DFT results

DFT (r2SCAN) run on InCdLa (P-62m) finished: density = 7.25 g/cm³, energy above competing phases = 51 meV/atom, cohesive energy = 3.04 eV/atom, states at Fermi level = 0.15 per eV per atom
DFT (r2SCAN) run on ZnMgC (F-43m) finished: density = 4.67 g/cm³, energy above competing phases = 377 meV/atom, cohesive energy = 3.30 eV/atom
r2SCAN+rVV10 run on InLuRb2F6 (R3) finished: density = 4.90 g/cm³, energy above competing phases = 89 meV/atom, cohesive energy = 4.73 eV/atom
r2SCAN+U run on VOF (Pmn2_1) finished: density = 4.33 g/cm³, energy above competing phases = -31 meV/atom [lab value: VOF (rutile, P42/mnm): density = 4.46 g/cm³ (directly observed density)]